First-principles data

free pair of neutral scandium and strontium atoms, lowest electronic state found, positive if the Sr end is positive | scalar-relativistic r2SCAN | dipole moment (0.6 Å apart): 2.01 D | dipole moment (0.7 Å apart): 1.91 D | dipole moment (0.8 Å apart): 1.55 D | dipole moment (0.9 Å apart): 1.06 D | dipole moment (1 Å apart): 0.56 D | dipole moment (1.1 Å apart): -0.03 D
gaseous Y(mmp)3, mmp: 1-methoxy-2-methyl-2-propoxo | PBE0-D3(BJ) | dipole moment: 2.46 D | HOMO energy: -6.38 eV | calculated HOMO-LUMO gap: 6.07 eV | zero-point energy: 1250.4 kJ/mol | standard entropy at 298 K: 766 J/(mol K) | harmonic wavenumber of the strongest infrared band: 1138 cm-1
gaseous SeH(NMe2), name: (dimethylamido)hydridoselenium | ωB97M-V without VV10//ωB97X-D3(BJ) | dipole moment: 1.37 D
free pair of neutral gallium and krypton atoms, lowest electronic state found, positive if the Kr end is positive | scalar-relativistic r2SCAN | dipole moment (3.25 Å apart): 0.67 D
gaseous Al(OSiH2OSiH2OSiH2CH3)(CH3CH(CH3)O)(CH3) | ωB97X-D3(BJ) | dipole moment: 2.87 D
gaseous cyclo[C(CH2CH3)CH2CH2CHCHCH] | PBE0-D3(BJ) | dipole moment: 0.80 D | HOMO energy: -5.90 eV | calculated HOMO-LUMO gap: 5.34 eV | zero-point energy: 470.5 kJ/mol | standard entropy at 298 K: 365 J/(mol K)
gaseous SeCl(NCO), name: chloro(isocyanato)selenium | ωB97M-V without VV10//ωB97X-D3(BJ) | dipole moment: 1.85 D
gaseous ScH(NHMe)2, name: hydridobis(methylamido)scandium | ωB97M-V without VV10//ωB97X-D3(BJ) | dipole moment: 1.92 D
gaseous Rh(C6H10)(C5H5) (C6H10 has SMILES C=C(C)C(=C)C), from the crystal with space group P21/c, 4 formula units per primitive cell, hypothetical packing copied from the Co analogue | rev-vdW-DF2 | dipole moment: 1.09 D | mean Rh-C bond length: 2.185 Å
gaseous Rh(N(CH3)2)(PF3)2 | ωB97X-D3(BJ) | dipole moment: 2.09 D
gaseous Cr(mmp)3, mmp: 1-methoxy-2-methyl-2-propoxo | PBE0-D3(BJ) | dipole moment: 2.94 D | HOMO energy: -5.17 eV | calculated HOMO-LUMO gap: 4.84 eV | zero-point energy: 1262.9 kJ/mol | standard entropy at 298 K: 726 J/(mol K) | harmonic wavenumber of the strongest infrared band: 999 cm-1
gaseous WMe3, name: trimethyltungsten | ωB97M-V without VV10//ωB97X-D3(BJ) | dipole moment: 0.41 D
free pair of neutral tin and xenon atoms, lowest electronic state found, positive if the Xe end is positive | scalar-relativistic r2SCAN | dipole moment (0.35 Å apart): 4.13 D | dipole moment (0.4 Å apart): 5.79 D | dipole moment (0.45 Å apart): 0.91 D | dipole moment (0.5 Å apart): 0.49 D | dipole moment (0.6 Å apart): 0.03 D | dipole moment (0.7 Å apart): 1.02 D
free pair of neutral cobalt and rhenium atoms, lowest electronic state found, positive if the Re end is positive | scalar-relativistic r2SCAN | dipole moment (1.3 Å apart): 0.12 D | dipole moment (1.4 Å apart): 0.26 D | dipole moment (1.5 Å apart): 1.03 D | dipole moment (1.6 Å apart): 0.84 D | dipole moment (1.8 Å apart): 0.39 D | dipole moment (2 Å apart): 0.05 D
gaseous AlMe2(OH2), name: aquadimethylaluminium | ωB97M-V without VV10//ωB97X-D3(BJ) | dipole moment: 3.82 D
gaseous MoO2ClI | ωB97X-D3(BJ) | dipole moment: 1.51 D